[optB86b-vdW] rhombohedral ordered Sn0.5Ge0.25Si0.25 (R3m), (11-20) face, d_slab = 6.4 Å, hydrogen termination: valence band maximum below the vacuum level = 4.81 eV
[DFT (PBEsol)] tetragonal SnPb4Se5 (I4/mmm), (100) face, 8.8 Å thick film (remark: doubtful: it includes the strain energy of another functional's geometry): surface energy γ = 0.36 J m⁻²